Simulation summary

Formula & System & Theory & Remark & Adsorption energy (negative if bound) [eV] \\
\hline
B₂H₆ on H-precovered Ru(0001) at one monolayer, H in fcc hollows & not dissociated, surface concentration 0.99E14 cm-2 & r2SCAN+rVV10 & not checked against measurements & -0.25 \\